r²SCAN+U gives TlCrV$_3$O$_8$ in Cm a ΔE$_f$ of -2.29 eV per atom.

r²SCANh predicts that LiZnTaO4 in P4322 has a ΔE$_f$ of -2.59 eV per atom.

r²SCAN+rVV10 gives zinc-blende LiF in F-43m a ΔE$_f$ of -3.15 eV per atom. Experiment gives LiF (rock salt, Fm-3m) a formation enthalpy of -616 kJ/mol.

PBEsol predicts that rock salt ScS has a ΔE$_f$ of -2.01 eV per atom. In the lab, it shows a formation enthalpy of -413 kJ/mol (NaCl type, 298 K).